transition-state theory on rev-vdW-DF2//r2SCAN+rVV10 gives the reaction O-H* + Ru(EtCp)2 → O-Ru(EtCp)* + EtCpH (Ru(EtCp)2 = bis(ethylcyclopentadienyl)ruthenium) at a full inhibitor layer of butanoic acid (bound by nPrCOOH + OH* → C4H7O2* + H2O; 3.4 per nm²), less one molecule per cell, on amorphous SiO2 film surface with an areal OH density of 4.1/nm² (A = 1.45 nm², P = 10 Pa) (remark: not checked against measurements; one patch of a glass that a learned potential made; the separated products may be too high; the slab has a lower form; with estimated vibrations) a log10 k_des (k_des in s⁻¹) for the gaseous product at 250 °C of 11.0.

transition-state theory on r2SCAN+rVV10 gives the reaction C8H20NSi* + H2O → SiMe2(nBu)(NMe2) + OH* at a full inhibitor layer of butyl(dimethylamino)dimethylsilane (bound by SiMe2(nBu)(NMe2) → SiC8H20N* + ½ H2; 1.9 per nm²) on clean Ru(0001) (A = 1.57 nm², P = 10 Pa) (remark: this method missed its lab check on layers' densities and losses) a log10 k_des (k_des in s⁻¹) for the gaseous product at 250 °C of 8.3 and a log10 of the reaction probability per surface collision at 250 °C of -7.4.

transition-state theory on rev-vdW-DF2//r2SCAN+rVV10 predicts that the reaction Ge-H* + Si2H6 → Ge-SiH2(SiH3)* + H2 on H-passivated Ge(100)-2×1 with each dimer atom bonded to one H (A = 1.28 nm², P = 10 Pa) (remark: not checked against measurements; other bonds change too) has a log10 k_des (k_des in s⁻¹) for the gaseous product at 250 °C of 12.9.

transition-state theory on r2SCAN+rVV10 predicts that the reaction C4H11O3Si* + H2 → Si(nBu)(OH)3 + H* at a full inhibitor layer of butyltrihydroxysilane (bound by Si(nBu)(OH)3 + OH* → SiC4H11O3* + H2O; 3.6 per nm²) on amorphous Al2O3 film surface with an areal OH density of 7.2/nm² (A = 1.11 nm², P = 10 Pa) (remark: this method missed its lab check on layers' densities and losses; one patch of a glass that a learned potential made; the slab has a lower form) has a log10 k_des (k_des in s⁻¹) for the gaseous product at 250 °C of 9.3 and a log10 of the reaction probability per surface collision at 250 °C of -24.9.

transition-state theory on r2SCAN+rVV10 gives the reaction [C6H5N]H* + Hf(NMe2)4 → [C6H5N]Hf(NMe2)3* + HNMe2 (Hf(NMe2)4 = tetrakis(dimethylamido)hafnium) at a full inhibitor layer of aniline (bound by aniline → C6H6N* + ½ H2; 3.0 per nm²) on bare Rh(111) (0.99 nm² cell, gas at 10 Pa) (remark: not checked against measurements; r2SCAN+rVV10's magnetism here may be an artefact; with estimated vibrations) a log10 k_des (k_des in s⁻¹) for the gaseous product at 250 °C of 10.7 and a log10 of the reaction probability per surface collision at 250 °C of -7.5.

transition-state theory on HSE06-D3(BJ)//r2SCAN+rVV10 predicts that the reaction Si-H* + HfCl4 → Si-Cl* + HfHCl3 on H-passivated Si(110) with a single H bonded to every outermost Si atom (A = 1.25 nm², P = 10 Pa) (remark: not checked against measurements) has a log10 k_des (k_des in s⁻¹) for the gaseous product at 250 °C of 12.4.

transition-state theory on optB88-vdW//r2SCAN+rVV10 predicts that the reaction Ru(dmbd)(CO)3 → Ru(dmbd)(CO)2* + CO (Ru(dmbd)(CO)3 = tricarbonyl(2,3-dimethylbutadiene)ruthenium) on chlorinated monoclinic HfO2(-111) surface with 2.3 terminal and 6.9 bridging Cl atoms per nm² (A = 1.31 nm², P = 10 Pa) (remark: not checked against measurements; includes the strain of a crowded layer) has a log10 k_des (k_des in s⁻¹) for the gaseous product at 250 °C of 12.7.

transition-state theory on r2SCAN+rVV10 gives the reaction [C6H5N]H* + ZnEt2 → [C6H5N]ZnEt* + C2H6 (ZnEt2 = diethylzinc) at a full inhibitor layer of aniline (bound by aniline → C6H6N* + ½ H2; 4.5 per nm²), less one molecule per cell, on TiN (100), bare (A = 1.78 nm², P = 10 Pa) (remark: not checked against measurements; its electronic state is in doubt; with estimated vibrations) a log10 k_des (k_des in s⁻¹) for the gaseous product at 250 °C of 11.3.

transition-state theory on r2SCAN+rVV10 predicts that the reaction C6H6N* + H2 → aniline + H* at a full inhibitor layer of aniline (bound by aniline + OH* → C6H6N* + H2O; 3.8 per nm²) on amorphous-like RuO2 layer on Ru(0001) with 3.8 surface OH per nm² (modelling Ru's native oxide) (A = 1.57 nm², P = 10 Pa) (remark: this method missed its lab check on layers' densities and losses; its electronic state is in doubt; one patch of a glass that a learned potential made) has a log10 k_des (k_des in s⁻¹) for the gaseous product at 250 °C of 0.3 and a log10 of the reaction probability per surface collision at 250 °C of -7.5.

transition-state theory on r2SCAN+rVV10 gives the reaction [C6H4N3]* + Ru(tmm)(CO)3 → [C6H4N3]Ru(tmm)(CO)2* + CO (Ru(tmm)(CO)3 = tricarbonyl(trimethylenemethane)ruthenium) at a full inhibitor layer of benzotriazole (bound by benzotriazole → C6H4N3* + ½ H2; 4.7 per nm²), less one molecule per cell, on clean Cu(111) (A = 1.48 nm², P = 10 Pa) (remark: not checked against measurements; with estimated vibrations) a log10 k_des (k_des in s⁻¹) for the gaseous product at 250 °C of 5.1 and a log10 of the reaction probability per surface collision at 250 °C of -19.1.

transition-state theory on rev-vdW-DF2//r2SCAN+rVV10 gives the reaction [C4H10O3P]H* + Hf(NMe2)4 → [C4H10O3P]Hf(NMe2)3* + HNMe2 (Hf(NMe2)4 = tetrakis(dimethylamido)hafnium) at a full inhibitor layer of butylphosphonic acid (bound by BuPO3H2 + OH* → PC4H10O3* + H2O; 4.5 per nm²), less one molecule per cell, on hydroxylated monoclinic ZrO2(-111), with 4.5 bridging OH per nm² (1.33 nm² cell, gas at 10 Pa) (remark: not checked against measurements; a chelated product may be lower; the reference layer relaxed to a lower form; with estimated vibrations) a log10 k_des (k_des in s⁻¹) for the gaseous product at 250 °C of 8.7.

transition-state theory on r2SCAN+rVV10 predicts that the reaction [C6H5N]H* + Al(iBu)3 → [C6H5N]Al(iBu)2* + isobutane (Al(iBu)3 = triisobutylaluminium) at a full inhibitor layer of aniline (bound by aniline → C6H6N* + ½ H2; 2.7 per nm²) on bare W(110) (1.48 nm² cell, gas at 10 Pa) (remark: not checked against measurements; with estimated vibrations) has a log10 k_des (k_des in s⁻¹) for the gaseous product at 250 °C of 9.9 and a log10 of the reaction probability per surface collision at 250 °C of -3.6.

transition-state theory on r2SCAN+rVV10 gives the reaction Mo(MeCp)(CO)(NO)* + H2 → Mo(MeCp)(CO)(NO)(H2) (which leaves the surface) on AlN(0001), with NH2 on three in four of the top Al atoms and NH3 on the rest, carrying the product of Mo(MeCp)(CO)2(NO) → Mo(MeCp)(CO)(NO)* + CO (1.00 nm² cell, gas at 10 Pa) (remark: not checked against measurements; the polar slab has an unscreened field) a log10 k_des (k_des in s⁻¹) for the gaseous product at 250 °C of 12.5 and a log10 of the reaction probability per surface collision at 250 °C of -9.5.

transition-state theory on r2SCAN+rVV10 gives the reaction O-H* + MoO2Cl2 → O-MoO2Cl* + HCl at a full inhibitor layer of aniline (bound by aniline + OH* → C6H6N* + H2O; 3.6 per nm²) on wurtzite-type CoO(0001) surface with a bridging OH coverage of 5.7 nm⁻² (model of the native oxide of Co) (A = 1.40 nm², P = 10 Pa) (remark: not checked against measurements; with estimated vibrations) a log10 k_des (k_des in s⁻¹) for the gaseous product at 400 °C of 12.4 and a log10 of the reaction probability per surface collision at 400 °C of 0.0.